Calculated properties

[r²SCAN+rVV10] CsCdThPSe₂ (Cmc2₁, orthorhombic): formation energy per atom = -1.31 eV/atom
[r²SCAN+rVV10] aluminum antimonide AlSb₃ (P6₃mc, hexagonal): formation energy per atom = 0.07 eV/atom
[r²SCAN+rVV10] EuCu8Cd3Ge4Te4Se12 (Pm): formation energy per atom = -0.42 eV/atom
[DFT-HSE06] Y₃BO₆ (Pnma, orthorhombic): formation energy per atom = -3.40 eV/atom
[DFT-r2SCAN] FeCo5Ge3 (P63/mcm): formation energy per atom = 0.01 eV/atom
[r²SCAN+U] KMnSiO₂F₄ (P1̄, triclinic): formation energy per atom = -2.96 eV/atom
[DFT-r2SCAN] LaAcCoAlO₆ (P4/nmm, tetragonal): formation energy per atom = -3.07 eV/atom
[r²SCAN+rVV10] TlRaBiTeO₆ (F4̄3m, cubic): formation energy per atom = -1.65 eV/atom